DFT results

* Ta2Mg5CaO2N6 (space group Pc): r2SCAN, of the electrons alone, at long wavelengths birefringence 0.200, n 2.597
* Li7I8 (space group Cm): r2SCAN, of the electrons alone, at long wavelengths birefringence 0.137, n 1.952
* dittmarite-type KMgPO4·H2O: r2SCAN, of the electrons alone, at long wavelengths birefringence 0.030, n 1.560
* SrGa2As2O (space group R3m): r2SCANh, of the electrons alone, at long wavelengths birefringence 0.538, n 2.782
* AlC6As (space group P63mc): r2SCAN, of the electrons alone, at long wavelengths birefringence 0.354, n 1.968
* WMgYLiN4 (space group Pna21): r2SCAN, of the electrons alone, at long wavelengths birefringence 0.056, n 2.256
* HfGeC6 (space group P63mc): r2SCAN, of the electrons alone, at long wavelengths birefringence 0.114, n 2.586
* V2CrAlO8 (space group C2/m): HSE06, on the structure from r2SCAN+U, of the electrons alone, at long wavelengths birefringence 0.078, n 2.037